Simulation summary

| Compound | Space group | System | Functional | Remark | Result |
|---|---|---|---|---|---|
| gaseous Pt(MeCp)(CH3)2(OH) | - | - | ωB97X-D3(BJ) | - | dipole moment 2.87 D |
| I(ads) on Ru(0001) with 1.9 C5H4Et(ads) per nm² already present | - | A = 1.59 nm² | optB88-vdW//rev-vdW-DF2 | the same calculation in rev-vdW-DF2 missed its lab check on clean surfaces; the clean surface's cell may differ in width | change in adsorption energy relative to the clean surface (positive = weaker binding) 0.09 eV |
| bare rutile SnO2(110) | - | ordered monolayer of the alcohol C4H10O (R-OH → RO* + H*, R = butyl, H* on a surface anion), 2.33 molecules per nm², 1 per cell | BEEF-vdW on rev-vdW-DF2 geometries | not checked against measurements; sensitive to the slab's thickness | SAM formation energy per molecule vs the unfunctionalized surface and gas-phase precursor (negative if exothermic) -1.63 eV |
| Ti$_2$N | No. 136 | In on the Ti site | optB86b-vdW on r2SCAN geometries | not checked against measurements | dissolution energy of In with elemental bulk In and Ti as reference states 3.93 eV |
| α-quartz SiO2 | P3221 | Hf on Si's site next to interstitial F, net spin 0 μB at charge +1 and 1 μB at charge 0, in a metastable form at charge 0 | HISS | it has rearranged away from the named sites; the same atoms are lower as another defect; a lower electronic state was found; the carrier changes its orbital on the way; one vibration describes it poorly; from an extrapolated curve; such barriers missed their lab check, and real ones can be far lower | classical electron capture barrier at charge +1 from the configuration coordinate diagram 0.00 eV |
| borophosphosilicate glass with three B and two P to 14 Si (modelled as Si28B6P4O75) | - | reaction B-O + CH3OH → B-OCH3 + H-O of one molecule with one B-O bond, at one 1.35 Å bond picked as typical, with the attacked B bonded to 3 O, and the leaving O to 1 B and 1 Si at an angle of 149° to the bond | r2SCAN+rVV10 | barely checked against measurements; the glass is a bond-switching model; probably about 0.2 eV too low, to judge by coupled cluster on molecules; the attacked bond doesn't fully break; the energy may include a settling of the glass | energy of the activated complex relative to the free gas and the bare glass 1.15 eV |
| dissociation of adsorbed Zn(N(CH$_3$)$_2$)(C$_2$H$_5$) into adsorbed Zn(C$_2$H$_5$) and adsorbed N(CH$_3$)$_2$ on W(110) | - | - | harmonic transition-state theory on r2SCAN+rVV10//rev-vdW-DF2 | the same calculation in rev-vdW-DF2 missed its lab check on barriers; no saddle, as the path falls straight to the products | log10(k$_f$/s⁻¹) at 200 °C 12.0; log10(k$_f$/s⁻¹) at 300 °C 12.1; log10(k$_f$/s⁻¹) at 400 °C 12.2; log10 of the reverse rate constant in s⁻¹ at 300 °C, per site at unit coverages 7.3 |
| GaN(10$\bar{1}$0) with coadsorbed NH$_2$ and H, one on each first-layer Ga and N atom, respectively | - | surface Ga atom (bonded to 3 N, and to N of the adsorbate; 1.8 Å below the adsorbate-free surface's top heavy atom) beside the adsorbed product of the step NH2* + N2H4 → NHNH2* + NH3, surface coverage 1.01 nm⁻² | PBEsol ΔSCF on r2SCAN+rVV10 geometries | its lab check passed, but had no case like this; its calibration, in a metal, may not carry over; the product may have lower forms | Ga 2p3/2 core-level binding energy (CLBE, from the surface's pre-adsorption vacuum level, aligned to one measured peak) 1120.93 eV |